Computed values

YWO4 (I41/a), 6 GPa by r2SCAN -> a-axis length 5.167 angstrom, c 10.74 angstrom, mass density 7.801 g/cm3, ⟨dNN⟩ 1.929 angstrom, shortest W nearest-neighbour distance 1.860 angstrom, d_max from W to its first coordination shell 1.860 angstrom
W3ZrS7Te (P3m1) by r2SCAN+D3(BJ) -> a-axis length 3.302 angstrom, c 25.14 angstrom, mass density 6.959 g/cm3, ⟨dNN⟩ 2.474 angstrom, shortest Zr nearest-neighbour distance 2.510 angstrom, d_max from Zr to its first coordination shell 2.514 angstrom
Zr3SnSi (Cmmm) by PBEsol -> a-axis length 10.41 angstrom, cell parameter along the b axis 10.44 angstrom, c 3.698 angstrom, mass density 6.948 g/cm3, ⟨dNN⟩ 2.741 angstrom
Ca3Ag2Sn2As4 (P-3m1) by r2SCAN+rVV10 -> a-axis length 4.328 angstrom, c 17.11 angstrom, mass density 5.223 g/cm3, ⟨dNN⟩ 2.791 angstrom, shortest Ag nearest-neighbour distance 2.500 angstrom, d_max from Ag to its first coordination shell 2.500 angstrom